{"compound": "orthorhombic TaNb2HfO8", "space_group": "Pmmm", "method": "r2SCAN", "remark": "doubtful: the cell and its end members may not have kept one structure", "formation energy referenced to the Pmmm phases of Nb3HfO8 and Ta3HfO8 [meV/atom]": -2.359}